First-principles data

Formula  Space group  Theory  Result
Nb3SIBr3Cl3  P3m1  r²SCAN+rVV10  electron effective mass m* 3.80 m_0
(CH6N3)(BF4)  R3m  r²SCAN+rVV10  modulus of rigidity (G) 7.9 GPa; Young's modulus (Y) 21.2 GPa; lateral contraction ratio ν 0.34; theoretical density 1.89 g/cm³; bulk modulus B 16.5 GPa; universal anisotropy 4.1
Cs2Be3S4  Ibam  HSE06 hybrid DFT  calculated minimum direct band gap 4.02 eV; calculated band gap including spin-orbit coupling 3.92 eV
Ba3PdAu  Amm2  r2SCAN meta-GGA  avg. Bader charge (Ba) 1.05 e; avg. Bader charge (Pd) -1.64 e; avg. Bader charge (Au) -1.52 e